At the DD-RSH-CAM level, the point defect K_C in 4H-SiC (2b position, fractional coordinates 1/3, 2/3, 0.44) (remark: further charges may be stable) shows a transition level ε(0/−1) measured from the VBM of 2.65 eV, a transition level ε(0/−1) measured down from the CBM of 0.71 eV, a transition level ε(−1/−2) measured from the VBM of 3.00 eV and a transition level ε(−1/−2) measured down from the CBM of 0.36 eV.